Q: What does r2SCAN on r2SCAN+rVV10 geometries give for the reaction Si-O + NH3 → Si-NH2 + H-O of one molecule with one Si-O bond in amorphous La2Si2O7 (at one 1.61 Å bond picked as typical, with the attacked Si bonded to 4 O, and the leaving O to 1 Si and 2 La at angles of 95° and 139° to the bond) (remark: barely checked against measurements; a learned potential made the glass; other bonds change too; probably about 0.2 eV too low, to judge by coupled cluster on molecules; the search is unsure in glasses with a metal; includes the molecule's move from another atom, where it may react more easily; the attacked bond doesn't fully break)?
A: The ΔE‡ relative to the molecule's lowest minimum beside the bond is 2.15 eV.

Task: estimate the optB88-vdW//rev-vdW-DF2 result for the Ir(CH₂CHCH₂)₃ + HCHO reaction Ir(CH₂CHCH₂)₃(g) + 3 HCHO(g) → Ir(s) + 3 CH₂CCH₂(g) + 3 CO(g) + 9/2 H₂(g) (remark: this method missed its lab check, putting depositions too far uphill).
Answer: electronic energy of reaction 4.35 eV, reaction free energy ΔG(T = 200 °C, p_i = 1 bar for each gas) -1.16 eV, reaction free energy ΔG(T = 300 °C, p_i = 1 bar for each gas) -2.09 eV and reaction free energy ΔG(T = 400 °C, p_i = 1 bar for each gas) -3.03 eV

Q: What does HSE06 on r2SCAN geometries give for α-Ga2O3 (R-3c) with Al on 3.12% of the Ga sites (1.3×10²¹ cm⁻³) (periodic array of neutral dopants, at the undoped r2SCAN lattice, no spin-orbit coupling) (remark: not checked against measurements)?
A: The dopant scattering strength for electrons 1.31 eV from the band edge at scattering vector 0.70 Å⁻¹, as rms matrix element times cell volume is 27 eV Å³.

Task: estimate the r2SCAN on r2SCAN+rVV10 geometries result for the reaction S-S + HCl → S-Cl + H-S of one molecule with one S-S bond in non-crystalline GeS₂ (minimum over the sampled bonds of this type) (remark: the same calculation in r2SCAN+rVV10 missed its lab check on reaction energies; a learned potential made the glass).
Answer: reaction energy ΔE referenced to the isolated molecule and the bare glass, negative if favorable -0.08 eV